First-principles data

SrAuLiSi2 (space group I-4m2) by PET-OMAD-S (machine-learned potential) (remark: without LO-TO splitting) -> highest zone-center phonon frequency 406 cm⁻¹
Hg₄CdSe₂Te₃ (space group Imm2) by PET-OMat-S (machine-learned potential) (remark: without LO-TO splitting) -> highest zone-center phonon frequency 155 cm⁻¹
Mg₃AlGaSe₆ (space group R3m), +3% uniaxial strain along [1-100] by PET-OMAD-S+D3(BJ) (machine-learned potential) (remark: without LO-TO splitting) -> highest zone-center phonon frequency 363 cm⁻¹
CuMnAs (space group P4/nmm) by r2SCAN (remark: not the ground state; doubtful: it relaxed to a cell whose proportions differ from the given one's by over 8%; without LO-TO splitting) -> highest zone-center phonon frequency 223 cm⁻¹
SrBi₂HfO₆ (space group R3), at 6 GPa by HSE06 (remark: without LO-TO splitting) -> highest zone-center phonon frequency 661 cm⁻¹
MnPt₂ (space group Immm) by HSE12s (remark: not the ground state; without LO-TO splitting) -> highest zone-center phonon frequency 208 cm⁻¹
Ga₂Al₂As₃Sb (space group C2) by rev-vdW-DF2 (remark: without LO-TO splitting) -> highest zone-center phonon frequency 340 cm⁻¹
NbReS₃Se (space group P3m1) by rVV10 (remark: without LO-TO splitting) -> highest zone-center phonon frequency 384 cm⁻¹
YAu₂Si₂ (space group I4/mmm), on the lattice of YFe2Si2 by r2SCAN (remark: without LO-TO splitting) -> highest zone-center phonon frequency 712 cm⁻¹
Ga₂AlBP₄ (space group Amm2), -1.5% uniaxial strain along [010] by r2SCAN (remark: without LO-TO splitting) -> highest zone-center phonon frequency 627 cm⁻¹
SnGeO₂ (space group P4/nmm), +1% uniaxial strain along [100] by r2SCAN+rVV10 (remark: without LO-TO splitting) -> highest zone-center phonon frequency 556 cm⁻¹
Y₄PSb₃ (space group Cmmm), on the lattice of Sc4PSb3 by r2SCAN (remark: without LO-TO splitting) -> highest zone-center phonon frequency 298 cm⁻¹
ZnIn₂ZrN₄ (space group I-4), on the lattice of ZnSc2ZrN4 by SevenNet-0+D3(BJ) (machine-learned potential) (remark: without LO-TO splitting) -> highest zone-center phonon frequency 675 cm⁻¹
ditantalum silicide (space group P-3m1), -1% biaxial strain in the (10-10) plane by HSE06 (remark: without LO-TO splitting) -> highest zone-center phonon frequency 442 cm⁻¹
Mg₃Sc₃Cu₂ (space group P-62m) by PBEsol (remark: without LO-TO splitting) -> highest zone-center phonon frequency 292 cm⁻¹
LaLiOSe (space group P4/nmm) by r2SCAN+D3(BJ) (remark: without LO-TO splitting) -> highest zone-center phonon frequency 493 cm⁻¹
CsRbSn₂F₆ (space group Amm2) by PET-MAD-S 1.6 (machine-learned potential) (remark: without LO-TO splitting) -> highest zone-center phonon frequency 495 cm⁻¹
HfTiNb₆ (space group Cmmm) by MACE-MPA-0 (machine-learned potential) (remark: without LO-TO splitting) -> highest zone-center phonon frequency 184 cm⁻¹
ScReNi4 (space group F-43m) by PBEsol (remark: without LO-TO splitting) -> highest zone-center phonon frequency 394 cm⁻¹
elemental silicon (space group C2/m), at 2 GPa by r2SCAN (remark: without LO-TO splitting) -> highest zone-center phonon frequency 554 cm⁻¹ [observed: Si (diamond, Fd-3m) at ambient pressure: highest zone-centre phonon = 520.2 cm⁻¹ (single crystal, 298 K, Raman scattering)]
VCo₂Zn (space group Fm-3m) by r2SCAN (remark: without LO-TO splitting) -> highest zone-center phonon frequency 259 cm⁻¹
rutile vanadium(IV) oxide, +1.5% biaxial strain in the (110) plane by HSEsol (remark: doubtful: the result may have an error that comes from the set-up or the analysis; without LO-TO splitting) -> highest zone-center phonon frequency 779 cm⁻¹ [observed: unstrained VO2 (low-temperature phase, P21/c): highest zone-centre phonon = 710 cm⁻¹ (infrared-active, E perpendicular to a_m, infrared spectroscopy)]
YTiPt (space group P4/nmm) by PBEsol (remark: without LO-TO splitting) -> highest zone-center phonon frequency 295 cm⁻¹
Nb3Ir (space group Pm-3n) by r2SCAN (remark: without LO-TO splitting) -> highest zone-center phonon frequency 301 cm⁻¹
YWO4 (space group Cmmm) by PET-OMat-S (machine-learned potential) (remark: without LO-TO splitting) -> highest zone-center phonon frequency 776 cm⁻¹
Ag₄ZnCuAl₂ (space group Cmmm) by HSE06 (remark: without LO-TO splitting) -> highest zone-center phonon frequency 238 cm⁻¹
La₄N₂O₃ (space group C2/m) by PBEsol (remark: without LO-TO splitting) -> highest zone-center phonon frequency 569 cm⁻¹
PbCdSn₂Se₄ (space group P2/m), +0.8% biaxial strain in the (001) plane by r2SCAN (remark: without LO-TO splitting) -> highest zone-center phonon frequency 153 cm⁻¹
PdCu2 (space group P-3m1) by HSE06 (remark: without LO-TO splitting) -> highest zone-center phonon frequency 223 cm⁻¹
AuZn₅ (space group P-62m), at 5 GPa by PBEsol (remark: without LO-TO splitting) -> highest zone-center phonon frequency 225 cm⁻¹
SrBi₂Ga₂O₇ (space group R32), on the lattice of SrBi2Al2O7 by PBEsol (remark: without LO-TO splitting) -> highest zone-center phonon frequency 829 cm⁻¹
Sn₃Si₂Ge (space group Imm2), -1% biaxial strain in the (001) plane by LDA (remark: without LO-TO splitting) -> highest zone-center phonon frequency 395 cm⁻¹